Calculated properties

## rutile TiO2, Ta_Ti, charge +1, atom: O with 1 Ta at 1.97 Å and 2 Ti at 2.00 Å, 2.0 Å from the defect
r²SCAN ΔSCF results
remark: such values missed their lab check
EB(O 1s) − EB(O 1s, perfect crystal): 0.25 eV
initial-state O 1s binding-energy shift with respect to the pristine crystal: 0.09 eV
core-hole screening component of the oxygen 1s XPS chemical shift vs. the defect-free crystal: 0.16 eV

## free-standing (-111) slab of monoclinic (P21/c) Hf0.5Zr0.5O2 with 6 cation layers, Hf and Zr in alternate planes, bare, doped with 1 N for O and 1 F for O per 44 Å² cell, dopants in the second cation layer
r²SCAN+rVV10 results
remark: not checked against measurements
solution energy of N taking up HF and NH3 and giving off H2O: 1.551 eV per N
E_vac offset change vs. undoped film (dopant-side face − far face): 0.09 eV

## diffusion of subsurface O toward the Al-terminated NiAl(100) surface, 1.5 O atoms/nm², from the most stable subsurface site within 2.15 Å of the surface to the most stable surface site
r²SCAN+rVV10 + harmonic transition-state theory on rescaled rev-vdW-DF2 geometries and vibrations results
remark: not checked against measurements; run without spin, though it may be magnetic
log₁₀(k/s⁻¹) at 200 °C: 7.1
log₁₀(k/s⁻¹) at 300 °C: 8.1
log₁₀(k/s⁻¹) at 400 °C: 8.9

## Janus MoSSe homobilayer with atomic sequence S-Mo-Se-Se-Mo-S and stacking sequence AbA BcB from bottom to top, -4% in-plane biaxial strain, sites labeled bottom to top, uppercase for anions and lowercase for cations
LDA results
remark: not checked against measurements
interlayer spacing d (between the facing atomic planes): 3.196 Å
potential step (top vacuum minus bottom vacuum): -27.5 mV
wavenumber of the rigid-layer shear mode: 18.9 cm-1
rigid-layer breathing mode frequency: 30.3 cm-1
energy spacing between the highest and second-highest valence bands at K: 36 meV
site-averaged interlayer electrostatic potential difference φ_upper − φ_lower: -23.2 mV

## GaP (F-43m) with Te on 3.12% of the P sites (7.7×10²⁰ cm⁻³), periodic array of neutral dopants, at the undoped r2SCAN lattice
r²SCAN results
remark: the same calculation in HSE06 missed its lab check
change in optical m* on switching on spin-orbit coupling for the pristine host in the rigid-band approximation (RBA) at the same n-type carrier density: 0.0 %

## gaseous CoCp(PF3), name: (cyclopentadienyl)(trifluorophosphine)cobalt
binary-encounter-Bethe (BEB) theory on Hartree-Fock orbitals with an ωB97M-V threshold results
remark: not checked against measurements
Maxwellian electron-impact ionization rate coefficient at Te = 2 eV: 7.3e-16 m³/s
Maxwellian electron-impact ionization rate coefficient at Te = 3 eV: 4.4e-15 m³/s
Maxwellian electron-impact ionization rate coefficient at Te = 5 eV: 2.3e-14 m³/s
Maxwellian electron-impact ionization rate coefficient at Te = 10 eV: 1.1e-13 m³/s

## SiOCN (amorphous, 11 at% H, model formula Si40O40N18C10H14), reaction Si-N + CH3OH → Si-OCH3 + H-N of one molecule with one Si-N bond, one site chosen for a low TS energy: bond length 1.74 Å, Si under attack bound to 1 O and 3 N, departing N bound to 3 Si at 110° and 115° from the bond
r²SCAN on r²SCAN+rVV10 geometries results
remark: not checked against measurements; the glass is a bond-switching model
energy of the unreacted molecule adjacent to the bond vs. the isolated molecule and guest-free glass: -0.45 eV

## 4H-SiC in P63mc, Ti on Si's site next to interstitial O, 4H polytype, charge +1, Cs symmetry
r²SCAN results
O–C bond length at the defect: 1.372 Å
total magnetic moment (spin contribution): 1 Bohr magnetons

## H-terminated Ge(111) (one H per surface Ge atom), etch step (*Ge)GeH(OH)2 + HCl(g) → *GeH + GeHCl(OH)2(g) (HCl breaking the last Ge-Ge back bond), periodic slab with a lateral area of 1.25 nm²
r²SCAN+rVV10 results
length of the new germanium–hydrogen bond in the reaction product: 1.54 Å

## amorphous InGaZnO_x (In/Ga/Zn molar ratio 3/2/1), Ga atom (bonded to 4 O; 3.58 Å from the defect) at an O vacancy holding one H (charge -1; as H on metal; the missing O was bonded to 2 In and 2 Ga; nearest metals Ga at 1.7 Å, Ga at 1.9 Å, In at 2.9 Å, In at 3.4 Å and In at 3.4 Å)
LAK on r²SCAN geometries results
remark: such values missed their lab check; a learned potential made the glass; it may ionize in a larger cell; metals trap two of the electrons, and in HSE06 such forms are almost never as stable as charge +1; includes a lasting rearrangement of the glass
nuclear quadrupole coupling constant C_Q of ⁷¹Ga: 21.8 MHz

## In_Al point defect close to the interface of amorphous Al2O3 on amorphous InGa3Zn2O8, 0.9 Å into the amorphous Al2O3 from interface 1, at a site bonded to 6 O, Fermi level at the VBM of amorphous InGa3Zn2O8, against tetragonal In and fcc Al
HISS results
remark: one site in one model; a hybrid's energy for a metal is a doubtful reference; not checked against measurements
E^f (q = 0): 3.95 eV

## Cu in Fm-3m, #225, substitutional Mn-Mn pair on Cu sites, supercell of 108 sites, pair 3.55 Å apart on sites 3.57 Å apart with 4 host neighbours in common, moments aligned parallel
RPBE on rescaled r²SCAN geometries results
remark: the same calculation in r2SCAN missed its lab check on indium's pairs in Cu and Ag
Eb (positive if bound): 0.042 eV